{"compound": "Ag(100) surface carrying 6.0 adsorbed chlorine atoms per nm², with no termination before adsorption", "system": "removal of one surface atom as Ag(g), 1.33 nm^2 surface supercell", "method": "RPBE//r2SCAN+rVV10", "remark": "not checked against measurements; an upper bound", "removal energy (at the easiest site found, with any ligands taken from the surface) [eV]": 2.18}
{"compound": "initially bare Si0.5Ge0.5(100), with buckled dimers (p(2×2)), after adsorbing 6.5 Br per nm²", "system": "removal of one surface atom as GeBr(g), 1.23 nm^2 surface supercell", "method": "HSE06//r2SCAN+rVV10", "remark": "not checked against measurements; an upper bound; one random arrangement of the alloy", "removal energy (at the easiest site found, with any ligands taken from the surface) [eV]": 4.38}
{"compound": "HBr/MgO(100) (8.5 molecules nm⁻² adsorbed on the clean surface)", "system": "removal of one surface atom as H2O(g), 1.41 nm^2 surface supercell", "method": "RPBE//r2SCAN+rVV10", "remark": "not checked against measurements; a rebuilt layer, which a real surface needn't reach; an upper bound", "removal energy (at the easiest site found, with any ligands taken from the surface) [eV]": 1.66}
{"compound": "Cu(111) surface carrying 6.1 adsorbed iodine atoms per nm², with no termination before adsorption", "system": "removal of one surface atom as CuI2(g), 0.66 nm^2 surface supercell", "method": "RPBE//r2SCAN+rVV10", "remark": "not checked against measurements; an upper bound", "removal energy (at the easiest site found, with any ligands taken from the surface) [eV]": 2.76}
{"compound": "Ru(0001) surface carrying 4.0 adsorbed oxygen atoms per nm², with no termination before adsorption", "system": "removal of one surface atom as RuO3(g), 0.76 nm^2 surface supercell", "method": "r2SCAN+rVV10", "remark": "not checked against measurements; an upper bound", "removal energy (at the easiest site found, with any ligands taken from the surface) [eV]": 10.76}
{"compound": "initially unpassivated TiN(100) with hydrogen adsorbed to an areal density of 2.8 atoms/nm²", "system": "removal of one surface atom as TiH(g), 0.71 nm^2 surface supercell", "method": "r2SCAN+rVV10", "remark": "not checked against measurements; an upper bound", "removal energy (at the easiest site found, with any ligands taken from the surface) [eV]": 7.97}
{"compound": "initially bare α-quartz SiO2(0001), closed by siloxane bridges, after adsorbing 3.5 HF per nm²", "system": "removal of one surface atom as H2O(g), 1.44 nm² cell", "method": "rev-vdW-DF2//r2SCAN+rVV10", "remark": "not checked against measurements; a rebuilt layer, which a real surface needn't reach; an upper bound", "removal energy (at the easiest site found, with any ligands taken from the surface) [eV]": 1.45}
{"compound": "hydroxylated α-Al2O3(0001), with 15.3 bridging OH per nm², after adsorbing 2.9 HCl per nm²", "system": "removal of one surface atom as H2O(g), 1.37 nm² cell", "method": "r2SCAN+rVV10", "remark": "not checked against measurements; an upper bound", "removal energy (at the easiest site found, with any ligands taken from the surface) [eV]": 1.36}
{"compound": "initially bare Si(100), with buckled dimers (p(2×2)), after adsorbing 8.5 Br per nm²", "system": "removal of one surface atom as SiBr2(g), 1.18 nm² cell", "method": "RPBE//r2SCAN+rVV10", "remark": "not checked against measurements; a rebuilt layer, which a real surface needn't reach; an upper bound", "removal energy (at the easiest site found, with any ligands taken from the surface) [eV]": -0.13}
{"compound": "initially bare β-Si3N4(10-10) surface after substitution of 3 F for each of 2.3 N atoms per nm²", "system": "removal of one surface atom as SiF4(g), 1.32 nm^2 surface supercell", "method": "HSE06//r2SCAN+rVV10", "remark": "not checked against measurements; a rebuilt layer, which a real surface needn't reach; an upper bound", "removal energy (at the easiest site found, with any ligands taken from the surface) [eV]": 9.15}
{"compound": "initially unpassivated, dimerized germanium (100) in the buckled p(2×2) structure, after adsorbing 1.6 hydrogen atoms per nm²", "system": "removal of one surface atom as GeH2(g), 1.28 nm^2 surface supercell", "method": "rev-vdW-DF2//r2SCAN+rVV10", "remark": "not checked against measurements; an upper bound", "removal energy (at the easiest site found, with any ligands taken from the surface) [eV]": 4.02}
{"compound": "initially bare Al(111), after adsorbing 29.0 F per nm²", "system": "removal of one surface atom as AlF(g), 0.83 nm² cell", "method": "RPBE//r2SCAN+rVV10", "remark": "not checked against measurements; a rebuilt layer, which a real surface needn't reach; an upper bound", "removal energy (at the easiest site found, with any ligands taken from the surface) [eV]": 4.20}
{"compound": "OH-covered amorphous HfO2 (6.7 nm⁻²) at a HCl coverage of 3.3 nm⁻²", "system": "removal of one surface atom as H2O(g), 1.20 nm^2 surface supercell", "method": "HSE06//r2SCAN+rVV10", "remark": "not checked against measurements; a rebuilt layer, which a real surface needn't reach; an upper bound; one patch of a glass that a learned potential made", "removal energy (at the easiest site found, with any ligands taken from the surface) [eV]": 0.58}
{"compound": "MoS2 (monolayer) after 1:2 replacement of sulfur by oxygen (11.5 S nm⁻² replaced)", "system": "removal of one surface atom as MoO3(g), 1.40 nm^2 surface supercell", "method": "RPBE//r2SCAN+rVV10", "remark": "not checked against measurements; a rebuilt layer, which a real surface needn't reach; an upper bound", "removal energy (at the easiest site found, with any ligands taken from the surface) [eV]": 3.77}
{"compound": "HBr/AlN(10-10) (6.5 molecules nm⁻² adsorbed on the clean surface)", "system": "removal of one surface atom as NH3(g), 0.93 nm^2 surface supercell", "method": "RPBE//r2SCAN+rVV10", "remark": "not checked against measurements; an upper bound", "removal energy (at the easiest site found, with any ligands taken from the surface) [eV]": 2.78}
{"compound": "HCl-modified wurtzite ZnO(10-10) (1.5 molecules/nm² adsorbed on the clean surface)", "system": "removal of one surface atom as H2O(g), 1.34 nm^2 surface supercell", "method": "RPBE//r2SCAN+rVV10", "remark": "not checked against measurements; an upper bound", "removal energy (at the easiest site found, with any ligands taken from the surface) [eV]": 1.71}
{"compound": "HF/m-ZrO2(-111) at a coverage of 5.3 HF per nm², starting from the clean surface", "system": "removal of one surface atom as H2O(g), 1.33 nm^2 surface supercell", "method": "r2SCAN+rVV10", "remark": "not checked against measurements; a rebuilt layer, which a real surface needn't reach; an upper bound", "removal energy (at the easiest site found, with any ligands taken from the surface) [eV]": 1.32}
{"compound": "rearranged form of bare C54-TiSi2(001), after adsorbing 7.7 Cl per nm²", "system": "removal of one surface atom as SiCl4(g), 1.57 nm^2 surface supercell", "method": "r2SCAN+rVV10", "remark": "not checked against measurements; a rebuilt layer, which a real surface needn't reach; an upper bound", "removal energy (at the easiest site found, with any ligands taken from the surface) [eV]": 2.54}
{"compound": "bixbyite-type In2O3(111) prehydroxylated with 3.4 OH/nm² in bridge sites, after uptake of 2.3 HF/nm²", "system": "removal of one surface atom as H2O(g), 1.78 nm^2 surface supercell", "method": "HSE06//r2SCAN+rVV10", "remark": "not checked against measurements; a rebuilt layer, which a real surface needn't reach; an upper bound", "removal energy (at the easiest site found, with any ligands taken from the surface) [eV]": 1.14}
{"compound": "initially bare diamond(100), with symmetric dimers (2×1), after adsorbing 11.9 F per nm²", "system": "removal of one surface atom as CF4(g), 1.01 nm² cell", "method": "r2SCAN+rVV10", "remark": "not checked against measurements; an upper bound; r2SCAN+rVV10's magnetism here may be an artefact", "removal energy (at the easiest site found, with any ligands taken from the surface) [eV]": 7.47}
{"compound": "initially bare rutile TiO2(110), after adsorbing 3.5 HBr per nm²", "system": "removal of one surface atom as H2O(g), 1.15 nm² cell", "method": "HSE06//r2SCAN+rVV10", "remark": "not checked against measurements; an upper bound; sensitive to the slab's thickness", "removal energy (at the easiest site found, with any ligands taken from the surface) [eV]": 1.99}
{"compound": "HF-adsorbed a-InGaZnO4 (7.7 HF/nm², initially bare surface)", "system": "removal of one surface atom as ZnF2(g), 1.16 nm^2 surface supercell", "method": "rev-vdW-DF2//r2SCAN+rVV10", "remark": "not checked against measurements; a rebuilt layer, which a real surface needn't reach; an upper bound; one patch of a glass that a learned potential made", "removal energy (at the easiest site found, with any ligands taken from the surface) [eV]": 3.03}
{"compound": "reconstructed clean β-Ga2O3(010) surface after adsorption of 5.1 HF molecules per nm²", "system": "removal of one surface atom as H2O(g), 1.37 nm^2 surface supercell", "method": "rev-vdW-DF2//r2SCAN+rVV10", "remark": "not checked against measurements; a rebuilt layer, which a real surface needn't reach; an upper bound", "removal energy (at the easiest site found, with any ligands taken from the surface) [eV]": 2.35}
{"compound": "initially unpassivated NiAl(110) with bromine adsorbed to an areal density of 13.0 atoms/nm²", "system": "removal of one surface atom as AlBr3(g), 0.92 nm^2 surface supercell", "method": "RPBE//r2SCAN+rVV10", "remark": "not checked against measurements; a rebuilt layer, which a real surface needn't reach; an upper bound", "removal energy (at the easiest site found, with any ligands taken from the surface) [eV]": -0.29}